r²SCAN predicts that Ta2GaC MAX phase (P63/mmc) has a ΔH_f of -0.58 eV/atom.